| crystal | symmetry | system | method | remark | result |
|---|---|---|---|---|---|
| third intermediate in the aqueous cleavage of the Si-C bond of SiF3-CH2SiH3 (a cluster model of SiC or SiCO) by NH2O⁻ | - | 3 further explicit waters, etchant at 1 mol/L, associative path; at this point: adduct | ωB97M-V/SMD//B3LYP-D4 | - | Si-C Wiberg bond order (bond to the leaving group) 0.69; intrinsic atomic orbital charge on the central Si 1.85 e; intrinsic atomic orbital charge on the leaving C -1.11 e |
| In2O3 in the amorphous phase | - | In atom (bonded to 4 O; 3.90 Å from the defect) at an O vacancy (charge +2; the missing O was bonded to 4 In; nearest metals In at 2.2 Å, In at 2.6 Å, In at 2.7 Å, In at 2.8 Å and In at 3.6 Å) | r2SCAN | not checked against measurements; a learned potential made the glass; includes a lasting rearrangement of the glass; without the cell's charged background, about 0.2 eV higher per unit of positive charge; with the core hole its sign may differ | initial-state In 1s binding-energy shift (relative to its element's mean in the defect-free film) 0.18 eV; initial-state In 1s binding-energy shift (relative to the same atom without the defect) -0.16 eV |
| Ru | Fm-3m | in tension along [210], other stresses relaxed | r2SCAN | - | transverse strain (perpendicular to the load and to [001], at 1% tensile strain) -0.1 %; transverse strain (perpendicular to the load and to [001], at 2.5% tensile strain) -0.3 %; transverse strain (perpendicular to the load and to [001], at 5% tensile strain) -0.7 % |
| bilayer of MoSiGeN4 (N-Si-N-Mo-N-Ge-N from the bottom) on MoSi2N4 in AbBcBbA CaAbAaC stacking | - | stacking listed bottom to top, anions in uppercase, layers strained to a common in-plane lattice constant | LDA | not checked against measurements | energy relative to AbBcBbA BcCaCcB stacking 0.02 meV per unit cell; interlayer spacing between the facing atomic planes 2.994 Å; electrostatic potential step (vacuum above minus below) -718.1 mV; interlayer shear mode of rigid layers 16.5 cm-1; interlayer breathing mode of rigid layers 26.8 cm-1 |
| Si–Si bond oxidation by H2O2 in the presence of NH3 in water (Si(SiH3)2F-SiH3 cluster model of Si) | - | nonconcerted oxidation, 3 additional explicit H₂O, 1 M preformed etchant complex | ωB97M-V/SMD//B3LYP-D4 | this method missed its lab check | Gibbs energy barrier at 25 °C (largest rise from the reactants or any minimum reached first) 33.3 kJ/mol; log10 of the Eyring rate per bond in s⁻¹ (25 °C, 1 mol/L of preassociated etchant) 7.0 |
| NH2/NH-terminated β-Si3N4(0001) (6.0 NH2 nm⁻², 6.0 NH nm⁻²) | - | gain peak (mostly the symmetric N-H stretch of hydrogen-bonded NH2 bonded to Hf and Si) in the infrared difference spectrum (after less before, reacting groups only, field normal to the surface, 20 cm-1 line width) of the step N-H* + HfCl4 → N-HfCl3* + HCl, in-plane cell area of 1.5 nm² | r2SCAN+rVV10 | not checked against measurements; the product may have lower forms | infrared intensity gained (per cell, as that of one line of the same height) 9.0 km/mol |
| cleavage of chlorine from surface-bound SiCl2I, with SiClI and Cl both staying adsorbed, on Mo5Si3(110) terminated by silicon | - | - | optB88-vdW//rev-vdW-DF2 | not checked against measurements | reaction energy (each species adsorbed separately) -0.91 eV |
| amorphous 2:3:1 indium-gallium-zinc oxide | - | O atom (bonded to 2 In and 1 Ga at 1.83 to 2.18 Å), quenched structure 5, no defects | LAK on r2SCAN geometries | such values missed their lab check; a learned potential made the glass | quadrupole coupling C_Q of ¹⁷O 3.78 MHz |
| amorphous In-Ga-Zn oxide (In:Ga:Zn = 1:2:1) | - | Zn atom (bonded to 4 O; 2.33 Å from the defect) at interstitial H (charge -1; as a hydroxyl; nearest metals Zn at 2.3 Å, Zn at 2.4 Å, Ga at 2.6 Å, Zn at 2.8 Å and Ga at 3.1 Å) | LAK on r2SCAN geometries | such values missed their lab check; a learned potential made the glass; metals trap two of the electrons, and in HSE06 such forms are almost never as stable as charge +1 | quadrupole coupling C_Q of ⁶⁷Zn 27.7 MHz |
| O3* dissociation to O2* + O* on CH2CHCH2/Rh(211) with 2.8 CH2CHCH2 species/nm² | - | in-plane cell area 1.07 nm² | harmonic transition-state theory on RPBE//rev-vdW-DF2 | an adsorbed state may be short-lived; it may split as it lands; the layer rearranges into a higher form than its reference, and a lower one may exist; no saddle, as the path falls straight to the products | log10 of the forward rate constant in s⁻¹ (200 °C) 12.2; log10 of the forward rate constant in s⁻¹ (300 °C) 12.3; log10 of the forward rate constant in s⁻¹ (400 °C) 12.4 |
| β-ZrF4(100) surface | - | reaction Zr(N2H4)* + N2H4(g) → Zr(N2H4)2* at a top Zr atom (originally bonded to 6 F), surface area of 1.54 nm² per cell | rev-vdW-DF2//r2SCAN+rVV10 | not checked against measurements; a state may be metastable | reaction energy of the ligand's uptake -1.01 eV |
| TiN(111) with NH adsorbed at 100% of the lattice positions that the next N atoms would occupy | - | surface Ti atom (bonded to 3 N, and to O and C of the adsorbate; 0.8 Å above the adsorbate-free surface's top heavy atom) beside intact adsorbed hexafluoroacetylacetone (enol), coverage 1.08 × 10¹⁴ cm⁻² | r2SCAN ΔSCF on r2SCAN+rVV10 geometries | its lab check passed, but had no case like this; an idealized termination; a bond of the surface opens | core-level Ti 2p3/2 binding-energy shift (relative to the substrate's own line) 0.65 eV; initial-state part of the Ti 2p3/2 shift (relative to the substrate's own line) -0.27 eV; final-state (screening) part of the Ti 2p3/2 shift (relative to the substrate's own line) 0.92 eV |